We ran DFT-r2SCAN on C11b HfPd2 and found that its G is 44 GPa and its Young's modulus of elasticity is 121 GPa.
We ran DFT-r2SCAN on Dy2 Sc1 Si2 (#127) and found that its G is 66 GPa and its Young's modulus of elasticity is 159 GPa.